Task: estimate the r2SCAN result for hcp Ru Σ7 (0001) twist grain boundary containing H (lowest-energy interstitial site, one solute atom per 1.33 nm²) (remark: this method missed its lab check).
Answer: segregation energy from an interstitial site in bulk Ru (negative if bound) -0.21 eV